DFT results

Crystal & Symmetry & Case & Functional & Remark & Surface energy γ [J m⁻²] \\
\hline
(010) Hg₈Cd₇PdO₁₆ surface & P2₁/c & - & r2SCAN & - & 0.8 \\
(021) Sc₅Os₄Ga surface & Cmmm & - & r2SCAN & - & 1.8 \\
Ca3Ag8BeV16O48 & P1 & (001) surface & PBEsol & perhaps lowered by a distortion & 0.6 \\
Cr3Pt2N2 & P-3m1 & (0001) surface & r2SCAN & - & 1.2 \\
(100) tristrontium silicate surface & P4/ncc & - & r²SCAN+rVV10 & - & 1.2 \\
(107) Hf₅Au₁₀Zn₃In₂ surface & I4/mmm & - & r2SCAN & - & 1.3 \\
(101̄) Ti₃NiSi₃ surface & C2/m & without spin polarization & r2SCAN & - & 2.2 \\
(100) CaZr₃ON₃ surface & Pm3̄m & - & r2SCAN & - & 1.2 \\